compound	space group	method	bulk modulus K [GPa]
Mn1 O4 V1	Cmmm, #65	SevenNet-0 (machine-learned potential)	151
L12 Ni₃Fe	Pm3̄m, #221	r²SCAN	212